First-principles data

The neutral I self-interstitial (Iᵢ) in I₁₂NiSc₇ [R-3] (40-atom cell, from the pure elements) was studied in GGA-PBEsol, where its defect formation energy equals 0.6 eV.
Within PET-OMat-S (machine-learned potential), a neutral vacancy on the As sublattice (V_As) (next to 1 B) in AlAs₂B₆P₅ [Cm] (42-atom cell, from the pure elements) is found to have a defect formation energy of -1.1 eV.
A neutral vacancy on the Se sublattice (V_Se) in BiSc₂Se [R3m] (28-atom cell, from the pure elements) was studied in vdW-DF3-opt2 (remark: doubtful: it includes the strain energy of another functional's geometry), where its defect formation energy equals 4.5 eV.
A neutral Se vacancy (site 4 of 4) in Sn2PtS2Se4 [P3m1] (36-atom cell, from the pure elements) was studied in rev-vdW-DF2 (remark: doubtful: it includes the strain energy of another functional's geometry), where its defect formation energy equals 1.0 eV.
Within GGA-PBEsol, a neutral Cr-on-Nb antisite in NbWCrN3 [Cm] (24-atom cell, from the pure elements) is found to have a defect formation energy of 1.5 eV.
A neutral Se-on-Pt antisite (Se_Pt) (site 2 of 2) in Pt₃Se₈Ti [P-3m1] (36-atom cell, from the pure elements) was studied in rVV10, where its defect formation energy equals 1.6 eV.
A neutral Zr-on-Al antisite (Zr_Al) in AgAlZr [P31m] (27-atom cell, from the pure elements) was studied in MS-B86bl (remark: doubtful: it includes the strain energy of another functional's geometry), where its defect formation energy equals 2.1 eV.
Within optB88-vdW, a neutral vacancy on the O sublattice (V_O) (next to 3 Mg and 1 Sn) in ordered Mg₁.₅Zn₀.₅SnO₄ [Imm2] (28-atom cell, from the pure elements) (remark: doubtful: it includes the strain energy of another functional's geometry) is found to have a defect formation energy of 5.1 eV.